Simulation summary

With PBEsol, we obtain for ordered Hg0.75Zn0.25S (Amm2, No. 38) a highest zone-center phonon frequency of the computed cell of 301.3 cm^-1.

Calculations on HK (Fm-3m, No. 225) with PBEsol yield a highest zone-center phonon frequency of the computed cell of 651.4 cm^-1.

With r2SCAN, we obtain for ordered Ba0.25Sr0.25Ca0.5TiO3 (I4/mmm, No. 139) a highest zone-center phonon frequency of the computed cell of 853.9 cm^-1.

Calculations on ordered Rb0.5K0.5Ag4Te1.5Se1.5 (Pmm2, No. 25) with MACE-MPA-0 (machine-learned potential) yield a highest zone-center phonon frequency of the computed cell of 141.5 cm^-1 and a ΔE_mix vs. Pmm2 K2Ag8Te3Se3 and Pmm2 Rb2Ag8Te3Se3 of 0.770 meV/atom.

Calculations on BaSrCu4O4 (I-4m2) with PBEsol yield a highest zone-center phonon frequency of the computed cell of 597.7 cm^-1 and a ΔE_mix vs. I41/amd SrCu2O2 and I41/amd BaCu2O2 of 9.002 meV/atom.

With SevenNet-0+D3(BJ) (machine-learned potential), we obtain for K8Sn3SiO12 (Pm) a highest zone-center phonon frequency of the computed cell of 882.7 cm^-1.

Calculations on Ba3Rb (P6_3/mmc, No. 194) with PET-MAD-S 1.6 (machine-learned potential) yield a highest zone-center phonon frequency of the computed cell of 68.77 cm^-1.

Calculations on ordered Ge0.25Sn0.25Si0.5O2 (P3, No. 143) with rigid-ion Morse (force field) yield a highest zone-center phonon frequency of the computed cell of 1070 cm^-1.

Calculations on ZnCdGe2P4 (I-4) with SevenNet-0 (machine-learned potential) yield a highest zone-center phonon frequency of the computed cell of 324.9 cm^-1 and a ΔE_mix vs. I-42d CdGeP2 and I-42d ZnGeP2 of 7.609 meV/atom.

Calculations on Sb2NbVO10 (Pm) with PET-MAD-S 1.6 (machine-learned potential) yield a highest zone-center phonon frequency of the computed cell of 952.1 cm^-1.

With rigid-ion Morse (force field), we obtain for ordered Sn0.5Ge0.5O2 (Cmmm, No. 65) a highest zone-center phonon frequency of the computed cell of 917.3 cm^-1.

Calculations on ordered Sr0.5Ca0.5TiO3 (I-42m, No. 121) with PBEsol yield a highest zone-center phonon frequency of the computed cell of 814.6 cm^-1.